Computed values

crystal & case & functional & largest C–Mo–N bond angle [degrees] \\
\hline
gaseous Mo(CO)3(NH3)⁻ & doublet, anion of: amminetricarbonylmolybdenum & ωB97X-D3(BJ) & 172 \\
gaseous Mo(CO)4(NH3)⁻ & doublet, anion of: amminetetracarbonylmolybdenum & ωB97X-D3(BJ) & 174 \\